Computed values

bare Mo(110), Ru atom (bonded to 6 C, and to 4 Mo of the surface) of intact adsorbed Ru(EtCp)2, coverage 0.89 per nm² | r²SCAN+rVV10 (remark: partly dissociated, with a bond stretched by over 18%) | shortest Ru–C bond 2.17 Å | longest Ru–C bond 2.28 Å | shortest adsorbate–surface Ru–Mo distance 2.65 Å | maximum Ru–Mo bond distance to the substrate 3.04 Å | z coordinate relative to the highest non-hydrogen atom of the slab without adsorbate 2.2 Å